crystal	symmetry	case	method	computed band gap [eV]
Ba$_2$Al$_3$Si	P-6m2, No. 187	on the lattice of Ba2Ga3Si	AM05	0.0
BaSr$_2$Zn$_3$O$_6$	C2, No. 5	at 4.5 GPa	DD-r²SCANH	5.2